Within r²SCAN with HSE06 band edges, F on O's site in GaNbO4 (C2/m) (site 4i at 0.14 0 0.02) (remark: further charges may be stable) is found to have a number of unpaired electrons in the +1 charge state of 0.00 and a number of unpaired electrons in the 0 charge state of 1.